| Crystal | Symmetry | Case | Functional | Remark | Result |
|---|---|---|---|---|---|
| Ir3Mo | #194 | -0.75% (0001) biaxial strain | r2SCAN | without LO-TO splitting | top zone-centre optical mode 215 cm-1 |
| K3InBr4 | I4/mmm | +3.6% biaxial strain in the (001) plane | r2SCAN | - | ε_⊥ (normal to the (001) plane) -0.978 % |
| NiRh2Ti3 | #123 | constrained to the Ti3IrRh2 lattice | vdW-DF-cx | - | N(E) within ~0.2 eV of E_F 1.365 states/eV per atom |
| Sr2PtCuP2 | Amm2 | - | r2SCAN | - | largest normal-mode wavenumber at the simulation cell's Brillouin-zone center 331.0 cm-1 |
| monoclinic silver(I) carbonate | - | - | r2SCAN | - | average O nearest-neighbor distance 1.287 Å |
| AgNaSe | #216 | - | PBEsol | - | polycrystalline shear modulus in the Voigt-Reuss-Hill approximation 18.25 GPa; modulus of elasticity (Hill average) 48.25 GPa; second-order elastic constant C11 67.46 GPa; second-order elastic constant C12 34.03 GPa; second-order elastic constant C44 19.35 GPa; Hill-averaged Poisson ratio 0.322 |
| Ge3S2Sn2Te3 | #8 | - | PBEsol | - | lowest zone-center optical phonon frequency (negative if imaginary) 34.96 cm-1 |
| CaIn2Mg | #225 | - | HSE06 | - | mean atomic volume 26 Å3/atom |
| hafnium tungstate | #164 | +0.8% (0001) biaxial strain | r2SCAN+D3(BJ)-ATM+SOC | - | mean atomic volume 16 Å3/atom |
| Mn3Mo | #71 | - | PBEsol+SOC | doubtful | net magnetization 1.6 μB/atom |
| ZrAs | P63mc | - | SevenNet-0 (machine-learned potential) | doubtful: it relaxed to a cell whose proportions differ from the given one's by over 8% | E_f -0.4 eV/atom |
| BeRbSb | #187 | - | HSE06 | - | Debye temperature from elastic wave velocities 255.6 K |
| Ag2Al3Ni | #123 | - | r2SCAN | - | mean atomic volume 15 Å3/atom |
| AlBaMg | #139 | - | PBEsol | - | second-order elastic constant C33 35.16 GPa; second-order elastic constant C44 10.84 GPa; Hill-averaged Poisson ratio 0.261; polycrystalline longitudinal sound velocity 3.704 km/s; transverse wave speed c_T in a polycrystalline solid 2.108 km/s; Debye temperature from elastic wave velocities 222.6 K |
| HfO7Si2V | #5 | at a pressure of 4.5 GPa | PBEsol | - | maximum local spin moment 2.255 Bohr magnetons |
| Pt2S2Se4Zr | #12 | constrained to the ZrSn2S2Se4 lattice | rVV10 | - | lowest zone-center optical phonon frequency (negative if imaginary) -57.72 cm-1 |
| FeMn2Ni | #25 | at a pressure of 2 GPa | r2SCAN | - | maximum distance from Ni to its first-shell neighbors 2.497 Å; volume change -0.664 % |
| NbS2Se2Sn | #187 | - | LDA | - | mean atomic volume 21 Å3/atom |
| AuCs5O2S | #123 | - | r2SCAN | - | E_f -1.2 eV/atom |
| Pd2In3 | P-3m1 | - | PBEsol | - | N(E) within ~0.2 eV of E_F 0.297 states/eV per atom |
| AgSiZr2 | #123 | - | PBEsol | - | lowest zone-center optical phonon frequency (negative if imaginary) 101.7 cm-1 |
| CInSc | #166 | constrained to the ScInO lattice | PBEsol | - | N(E) within ~0.2 eV of E_F 0.469 states/eV per atom; intraband plasma frequency ω_p (isotropic average) 4.773 eV; basal-plane Drude plasma energy ħω_p 5.217 eV; Drude ħω_p (c-axis component) 3.730 eV; ρ × λ (directional average) 13.23 10⁻¹⁶ Ω m²; basal-plane ρλ 11.22 10⁻¹⁶ Ω m² |
| GaAlPBi | P3m1 | - | PET-OMat-S (machine-learned potential) | - | mean atomic volume 27 Å3/atom |
| ZrSnO4 | P-421m | 2 + 2 superlattice | PET-MAD-S 1.6 (machine-learned potential) | - | mean atomic volume 12 Å3/atom |
| AsGa3InPSb2 | #25 | - | r2SCAN | - | largest normal-mode wavenumber at the simulation cell's Brillouin-zone center 310.3 cm-1; ΔE_mix vs. Pmm2 InGa3PAs3 and Pmm2 InGa3PSb3 34.90 meV atom⁻¹ |
| Ag2SSe3Y2 | #8 | at a pressure of 4 GPa | PBEsol | - | computed minimum vertical band gap 1.427 eV |
| CCl2LuSc | #10 | - | optB88-vdW | - | effective mass of electrons 0.54 mₑ |
| C4CaY | #65 | +1% uniaxial strain parallel to [001] | PBEsol | - | lowest zone-center optical phonon frequency (negative if imaginary) 94.12 cm-1 |
| Ru2Si | #225 | - | RPA@PBEsol | doubtful: it includes the strain energy of another functional's geometry | E_f 0.0 eV/atom |
| Al3As4B | #38 | - | PBEsol | - | largest normal-mode wavenumber at the simulation cell's Brillouin-zone center 537.4 cm-1 |
| O3Ti5Zr | #157 | - | SevenNet-0 (machine-learned potential) | - | polycrystalline shear modulus in the Voigt-Reuss-Hill approximation 68.11 GPa; modulus of elasticity (Hill average) 182.2 GPa; largest normal-mode wavenumber at the simulation cell's Brillouin-zone center 423.1 cm-1; ΔE_mix vs. P-3m1 Ti2O and P-3m1 Zr2O -14.04 meV atom⁻¹; Hill-averaged Poisson ratio 0.338; polycrystalline longitudinal sound velocity 7.145 km/s |
| CN2Si | #31 | ε_biax = +3% in the (001) plane, all other strains zero | MACE-MPA-0 (machine-learned potential) | - | energy difference ΔE with respect to the unstrained lattice 26.75 meV atom⁻¹; half-trace of the in-plane stress tensor (compression negative) 14.43 GPa |